| Formula | Space group | Method | Shear modulus [GPa] | Young's modulus [GPa] |
|---|---|---|---|---|
| ZrTiN2 | R-3m | GGA-PBEsol | 171 | 425 |
| rhombohedral Th4Nd3N7 | R3 | r²SCAN | 92 | 234 |
| monoclinic GaRbCs2OS2 | P2_1/c | r²SCAN | 9 | 23 |
| orthorhombic NiTiMg2K4As4 | I222 | r²SCAN | 20 | 49 |